When an O atom (bonded to 1 In, 1 Ga and 1 Zn; 3.79 Å from the defect) at interstitial H (charge -1; as a hydroxyl; nearest metals In at 2.6 Å, Zn at 2.7 Å, In at 2.7 Å, Ga at 3.0 Å and Ga at 3.1 Å) in amorphous InGaZnO4 of low density (4.75 g/cm³) is calculated with HSE06 on r²SCAN geometries (remark: such values missed their lab check; a learned potential made the glass; metals trap two of the electrons, and in HSE06 such forms are almost never as stable as charge +1), the NQCC C_Q for ¹⁷O is 5.21 MHz.